First-principles data

| Crystal | Space group | Case | Theory | Remark | Result |
|---|---|---|---|---|---|
| C23H6F10O2S2 | P-1 | pressure: 2 GPa | HISS | doubtful | harmonic average of the effective mass of holes over crystal directions 1.944 m0 |
| Nb4Ge4BiSb3 | I4mm | - | r²SCAN | - | E_f -0.31 eV atom⁻¹ |
| HfZrSn2As2 | P4mm | - | PBEsol | - | mean atomic volume 21.0 Å^3/atom |
| Sn5C4O | Immm | - | r²SCAN-L | - | DOS within ~0.2 eV of EF 0.143 states/eV per atom |
| La2V2C3 | C2/m | - | r²SCAN | - | mean atomic volume 16.0 Å^3/atom |
| Sb3AlN2As2 | P3m1 | - | LDA | - | calculated Eg 0.19 eV |
| Ti6IrPd | Pm-3 | - | rSCAN | - | DOS within ~0.2 eV of EF 1.362 states/eV per atom |
| Al3Sb2As | Cmcm | - | mBEEF | - | DOS within ~0.4 eV of EF 0.308 states/eV per atom |